| Compound | Symmetry | System | Method | Remark | Result |
|---|---|---|---|---|---|
| titanium(III) nitride | Fm-3m, cubic | unsupported (110) film with a thickness of 2.99 nm, made, 20 monolayers, 300 K, transport along [1-10] | RPBE on rescaled r2SCAN geometries | not checked against measurements | ballistic conductance per unit width for a Fermi level shift of -0.2 eV 31.0 G₀/nm; ballistic conductance per unit width for a Fermi level shift of -0.1 eV 30.6 G₀/nm; ballistic conductance per unit width for a Fermi level shift of +0.1 eV 32.7 G₀/nm; ballistic conductance per unit width for a Fermi level shift of +0.2 eV 32.9 G₀/nm |
| elemental tantalum | Im-3m, cubic | unsupported (110) film with a thickness of 0.94 nm, made, 4 monolayers, 300 K, transport along [001] | PBEsol + non-self-consistent spin-orbit coupling on rescaled r2SCAN geometries | not checked against measurements | ballistic conductance per unit width for a Fermi level shift of -0.2 eV 21.6 G₀/nm; ballistic conductance per unit width for a Fermi level shift of -0.1 eV 21.0 G₀/nm; ballistic conductance per unit width for a Fermi level shift of +0.1 eV 17.6 G₀/nm; ballistic conductance per unit width for a Fermi level shift of +0.2 eV 16.6 G₀/nm |
| copper | Fm-3m, cubic | unsupported (110) film with a thickness of 0.76 nm, made, 6 monolayers, 300 K, transport along [1-10] | PBEsol on rescaled r2SCAN geometries | not checked against measurements | ballistic conductance per unit width G/W 13.1 G₀/nm; ballistic electrical conductance divided by cross-section area 1.35 ×10¹⁵ S/m²; ratio of ballistic conductance per cross-sectional area to that of the bulk 1.14; σ/σ_bulk (same constant τ) 1.05 |
| cobalt disilicide | Fm-3m, cubic | unsupported (100) film with a thickness of 1.24 nm, made, 9 atomic layers thick, Si-terminated top and bottom, current in the [011] direction at 300 K | PBEsol on rescaled r2SCAN geometries | not checked against measurements | ballistic conductance per unit width G/W 13.8 G₀/nm; ballistic electrical conductance divided by cross-section area 0.863 ×10¹⁵ S/m²; ratio of ballistic conductance per cross-sectional area to that of the bulk 1.07; σ/σ_bulk (same constant τ) 0.940 |
| scandium trialuminide | Pm-3m, cubic | unsupported (111) film with a thickness of 1.89 nm, made, slab of 8 atomic layers, ordered H adlayer (3.5 atoms/nm²) on the top surface, 300 K, transport along [1-21] | PBEsol on rescaled r2SCAN geometries | not checked against measurements | ballistic conductance per unit width G/W 8.06 G₀/nm; ballistic electrical conductance divided by cross-section area 0.332 ×10¹⁵ S/m²; ratio of ballistic conductance per cross-sectional area to that of the bulk 0.586; σ/σ_bulk (same constant τ) 0.340; G_bal/G_bal,clean along the same crystal direction 0.894 |
| titanium trialuminide | I4/mmm, tetragonal | unsupported (112) film with a thickness of 0.23 nm, made, D022 structure, 1 atomic layer, 300 K, current along [11-1] | RPBE on rescaled r2SCAN geometries | not checked against measurements | ballistic conductance per unit width G/W 2.62 G₀/nm; ballistic electrical conductance divided by cross-section area 0.875 ×10¹⁵ S/m²; ratio of ballistic conductance per cross-sectional area to that of the bulk 1.74; σ/σ_bulk (same constant τ) 1.81; majority-spin ballistic conductance fraction G_maj/(G_maj + G_min) 65 % |
| niobium monoarsenide | I4_1md, tetragonal | unsupported (100) film with a thickness of 1.21 nm, made, 7 monolayers, 300 K, transport along [010] | DFT-r2SCAN | not checked against measurements; magnetic here, unlike the bulk, perhaps spuriously; functionals differ widely on its moments; very sensitive to the Fermi level | ballistic conductance per unit width G/W 2.97 G₀/nm; ballistic electrical conductance divided by cross-section area 0.190 ×10¹⁵ S/m²; ratio of ballistic conductance per cross-sectional area to that of the bulk 3.76; σ/σ_bulk (same constant τ) 1.88; majority-spin ballistic conductance fraction G_maj/(G_maj + G_min) 52 % |
| titanium monosilicide | Pnma, orthorhombic | unsupported (100) film with a thickness of 0.33 nm, made, atomic layers: 4, termination: Ti on Si (both faces), unrelaxed first interlayer spacing: 0.86 Å, temperature: 300 K, current direction: [001] | RPBE on rescaled r2SCAN geometries | not checked against measurements; very sensitive to the Fermi level | ballistic conductance per unit width for a Fermi level shift of -0.2 eV 3.03 G₀/nm; ballistic conductance per unit width for a Fermi level shift of -0.1 eV 1.98 G₀/nm; ballistic conductance per unit width for a Fermi level shift of +0.1 eV 1.12 G₀/nm; ballistic conductance per unit width for a Fermi level shift of +0.2 eV 3.17 G₀/nm |
| metallic silver | Fm-3m, cubic | unsupported (100) film with a thickness of 3.08 nm, made, 15 monolayers, 300 K, transport along [011] | PBEsol on rescaled r2SCAN geometries | not checked against measurements | ballistic conductance per unit width for a Fermi level shift of -0.2 eV 34.9 G₀/nm; ballistic conductance per unit width for a Fermi level shift of -0.1 eV 35.4 G₀/nm; ballistic conductance per unit width for a Fermi level shift of +0.1 eV 35.9 G₀/nm; ballistic conductance per unit width for a Fermi level shift of +0.2 eV 36.3 G₀/nm |
| iridium | Fm-3m, cubic | unsupported (111) film with a thickness of 0.44 nm, made, 2 monolayers, 300 K, transport along [10-1] | DFT-r2SCAN | not checked against measurements | ballistic conductance per unit width for a Fermi level shift of -0.2 eV 12.7 G₀/nm; ballistic conductance per unit width for a Fermi level shift of -0.1 eV 12.1 G₀/nm; ballistic conductance per unit width for a Fermi level shift of +0.1 eV 12.7 G₀/nm; ballistic conductance per unit width for a Fermi level shift of +0.2 eV 11.8 G₀/nm |
| elemental ruthenium | P6_3/mmc, hexagonal | unsupported (10-10) film with a thickness of 0.23 nm, made, thickness 2 atomic layers, two Ru-terminated surfaces, each cut 0.78 Å above the underlying layer, T = 300 K, I ∥ [0001] | RPBE on rescaled r2SCAN geometries | not checked against measurements; the relaxation wasn't fully converged | ballistic conductance per unit width G/W 6.00 G₀/nm; ballistic electrical conductance divided by cross-section area 1.96 ×10¹⁵ S/m²; ratio of ballistic conductance per cross-sectional area to that of the bulk 1.19; σ/σ_bulk (same constant τ) 0.729; majority-spin ballistic conductance fraction G_maj/(G_maj + G_min) 48 % |
| MoP | P-6m2 | free-standing 1.75 nm thick (0001) film, 11 atomic layers, both faces Mo-terminated, with 5.5 O atoms/nm² adsorbed in an ordered layer on the top face, 300 K, current along [11-20] | RPBE on rescaled r2SCAN geometries | not checked against measurements | ballistic conductance per unit width for a Fermi level shift of -0.2 eV 11.7 G₀/nm; ballistic conductance per unit width for a Fermi level shift of -0.1 eV 11.4 G₀/nm; ballistic conductance per unit width for a Fermi level shift of +0.1 eV 11.6 G₀/nm; ballistic conductance per unit width for a Fermi level shift of +0.2 eV 11.2 G₀/nm |
| tantalum monophosphide | I4_1md, tetragonal | unsupported (001) film with a thickness of 1.14 nm, made, 8 atomic layers thick, inequivalent surfaces, Ta termination on top, T = 300 K, current ∥ the more conductive in-plane ⟨100⟩ axis | DFT-r2SCAN | not checked against measurements; magnetic here, unlike the bulk, perhaps spuriously; functionals differ widely on its moments | ballistic conductance per unit width for a Fermi level shift of -0.2 eV 7.01 G₀/nm; ballistic conductance per unit width for a Fermi level shift of -0.1 eV 5.64 G₀/nm; ballistic conductance per unit width for a Fermi level shift of +0.1 eV 4.52 G₀/nm; ballistic conductance per unit width for a Fermi level shift of +0.2 eV 4.61 G₀/nm |
| MoSi2 | I4/mmm | free-standing 1.19 nm thick (101) film, 12 atomic layers, both faces Si-terminated and cut 0.99 Å above the next Mo layer, 300 K, current along [010] | DFT-r2SCAN | not checked against measurements | ballistic conductance per unit width for a Fermi level shift of -0.2 eV 8.31 G₀/nm; ballistic conductance per unit width for a Fermi level shift of -0.1 eV 8.21 G₀/nm; ballistic conductance per unit width for a Fermi level shift of +0.1 eV 6.44 G₀/nm; ballistic conductance per unit width for a Fermi level shift of +0.2 eV 5.37 G₀/nm |
| nickel monoaluminide | Pm-3m, cubic | unsupported (110) film with a thickness of 0.4 nm, made, 2 monolayers, 300 K, transport along [001] | DFT-r2SCAN | not checked against measurements | ballistic conductance per unit width G/W 6.86 G₀/nm; ballistic electrical conductance divided by cross-section area 1.31 ×10¹⁵ S/m²; ratio of ballistic conductance per cross-sectional area to that of the bulk 1.33; σ/σ_bulk (same constant τ) 0.837 |
| rhodium aluminide | Pm-3m, cubic | unsupported (111) film with a thickness of 1.12 nm, made, 13 atomic layers thick, Al-terminated top and bottom, current in the [1-21] direction at 300 K | DFT-r2SCAN | not checked against measurements | ballistic conductance per unit width for a Fermi level shift of -0.2 eV 8.69 G₀/nm; ballistic conductance per unit width for a Fermi level shift of -0.1 eV 8.54 G₀/nm; ballistic conductance per unit width for a Fermi level shift of +0.1 eV 7.82 G₀/nm; ballistic conductance per unit width for a Fermi level shift of +0.2 eV 5.89 G₀/nm |
| columbium | Im-3m, cubic | unsupported (110) film with a thickness of 0.7 nm, made, 3 monolayers, 300 K, transport along [1-1-1] | PBEsol + non-self-consistent spin-orbit coupling on rescaled r2SCAN geometries | not checked against measurements | ballistic conductance per unit width for a Fermi level shift of -0.2 eV 13.6 G₀/nm; ballistic conductance per unit width for a Fermi level shift of -0.1 eV 13.5 G₀/nm; ballistic conductance per unit width for a Fermi level shift of +0.1 eV 13.5 G₀/nm; ballistic conductance per unit width for a Fermi level shift of +0.2 eV 13.4 G₀/nm |
| titanium monoaluminide | P4/mmm, tetragonal | unsupported (110) film with a thickness of 0.7 nm, made, indices of the four-atom cell, 5 atomic layers, both faces Al-terminated, 300 K, current along [001] | PBEsol on rescaled r2SCAN geometries | not checked against measurements; functionals differ widely on its moments | ballistic conductance per unit width G/W 5.46 G₀/nm; ballistic electrical conductance divided by cross-section area 0.606 ×10¹⁵ S/m²; ratio of ballistic conductance per cross-sectional area to that of the bulk 0.817; σ/σ_bulk (same constant τ) 0.580 |
| nickel monosilicide | Pnma, orthorhombic | unsupported (010) film with a thickness of 0.5 nm, made, 3 monolayers, 300 K, transport along [100] | PBEsol on rescaled r2SCAN geometries | not checked against measurements | ballistic conductance per unit width G/W 3.83 G₀/nm; ballistic electrical conductance divided by cross-section area 0.594 ×10¹⁵ S/m²; ratio of ballistic conductance per cross-sectional area to that of the bulk 0.908; σ/σ_bulk (same constant τ) 0.526 |
| osmium | P6_3/mmc, hexagonal | unsupported (0001) film with a thickness of 2.38 nm, made, 11 monolayers, 300 K, transport along [1-100] | RPBE on rescaled r2SCAN geometries | not checked against measurements | ballistic conductance per unit width G/W 38.0 G₀/nm; ballistic electrical conductance divided by cross-section area 1.23 ×10¹⁵ S/m²; ratio of ballistic conductance per cross-sectional area to that of the bulk 1.10; σ/σ_bulk (same constant τ) 0.977 |
| CoSi | P213 | free-standing 0.88 nm thick (100) film, 16 atomic layers, both faces Co/Si-terminated and cut 0.87 Å above the next Co/Si layer, 300 K, current along the more conductive in-plane <100> axis | PBEsol on rescaled r2SCAN geometries | not checked against measurements; functionals differ widely on its moments | ballistic conductance per unit width G/W 4.72 G₀/nm; ballistic electrical conductance divided by cross-section area 0.417 ×10¹⁵ S/m²; ratio of ballistic conductance per cross-sectional area to that of the bulk 5.51; σ/σ_bulk (same constant τ) 4.65 |
| molybdenum | Im-3m, cubic | unsupported (110) film with a thickness of 0.67 nm, made, slab of 3 atomic layers, ordered H adlayer (7.1 atoms/nm²) on the top surface, 300 K, transport along [1-1-1] | RPBE on rescaled r2SCAN geometries | not checked against measurements | ballistic conductance per unit width G/W 11.8 G₀/nm; ballistic electrical conductance divided by cross-section area 1.35 ×10¹⁵ S/m²; ratio of ballistic conductance per cross-sectional area to that of the bulk 1.11; σ/σ_bulk (same constant τ) 0.728; G_bal/G_bal,clean along the same crystal direction 0.860 |
| tantalum(III) nitride | P-6m2, hexagonal | unsupported (0001) film with a thickness of 0.72 nm, made, thickness 5 atomic layers, two Ta-terminated surfaces, plus an ordered top-side Cl adlayer, areal density 6.7 at./nm², T = 300 K, I ∥ [1-100] | DFT-r2SCAN | not checked against measurements; a slightly lower magnetic state may exist; the adsorbed atoms are so close that they probably repel and overlap | ballistic conductance per unit width G/W 4.61 G₀/nm; ballistic electrical conductance divided by cross-section area 0.495 ×10¹⁵ S/m²; ratio of ballistic conductance per cross-sectional area to that of the bulk 13.8; σ/σ_bulk (same constant τ) 11.0 |
| gold | Fm-3m, cubic | unsupported (111) film with a thickness of 2.38 nm, made, 10 monolayers, 300 K, transport along [1-21] | PBEsol on rescaled r2SCAN geometries | not checked against measurements | ballistic conductance per unit width G/W 26.0 G₀/nm; ballistic electrical conductance divided by cross-section area 0.854 ×10¹⁵ S/m²; ratio of ballistic conductance per cross-sectional area to that of the bulk 0.967; σ/σ_bulk (same constant τ) 0.960 |